Simulation summary

formula; space group; case; theory; calculated minimum vertical band gap [eV]
Hg2ClI; #107; +2% [110] uniaxial strain; LDA (VWN); 2.392
CsBaBr3; #62; fixed CsSrBr3 cell; HSE06@PBE; 5.880
Al4PAs3; #38; -; LDA; 1.313
LaLuAl2O6; #155; -; r2SCAN; 5.441